DFT results

With transition-state theory on ωB97M-V//r2SCAN+rVV10, we obtain for the ligand transfer F* + AlH(CH3)2 → H* + AlF(CH3)2, which hands H to a top Si atom (originally bonded to 3 O and 1 F) on α-cristobalite SiO2(101), θ(F) = 4.9 nm⁻² (1.63 nm² cell) (remark: r2SCAN+rVV10 missed its lab check on barriers; a higher saddle may lie on the way) a log10 of the rate of crossing the barrier in s⁻¹ (from the gas at 1 Torr, per free site, 150 °C) of 3.6, a log10 of the rate of crossing the barrier in s⁻¹ (from the gas at 1 Torr, per free site, 250 °C) of 3.1, a log10 of the rate of crossing the barrier in s⁻¹ (from the gas at 1 Torr, per free site, 350 °C) of 2.8, a log10 of the rate constant of crossing the barrier in s⁻¹ (from the adsorbed state, 150 °C) of 9.5, a log10 of the rate constant of crossing the barrier in s⁻¹ (from the adsorbed state, 250 °C) of 10.0 and a log10 of the rate constant of crossing the barrier in s⁻¹ (from the adsorbed state, 350 °C) of 10.4.